First-principles data

We ran r2SCAN+rVV10 on C12H12Dy2N2O16(10-1) surface (space group P-1, #2) (H (out of HO) termination above H (out of DyH), half a plane of O, H, O, half a plane of O, Dy (out of DyH), 2 C, O (out of HO) and H) and found that its Δz of surface H (positive away from the slab center) is -0.13 Å.